Computed values

At the r²SCAN+rVV10 level, the reaction Al-N + H2 → Al-H + H-N of one molecule with one Al-N bond in amorphous Al3O3N network (at one 2.04 Å bond picked for a low transition state, with the attacked Al bonded to 1 O and 3 N, and the leaving N to 4 Al at angles of 107°, 110° and 112° to the bond, in the product) (remark: a learned potential made the glass) shows a Bader charge of the attacked Al of 2.38 e, a Bader charge of the leaving N of -2.01 e, a Bader charge of the molecule's attacking H of -0.74 e and a Bader charge of the transferred H of 0.38 e.